[hybrid DFT (HSE06)] ordered ZnSe0.5S0.5 (space group Cm, no. 8) (remark: doubtful: it includes the strain energy of another functional's geometry): formation energy referenced to the P63mc phases of ZnS and ZnSe = 5.622 meV per atom
[PET-MAD-S 1.6 (machine-learned potential)] Zn3Se2S (space group Cmc2_1, no. 36): formation energy referenced to the P63mc phases of ZnS and ZnSe = 5.202 meV per atom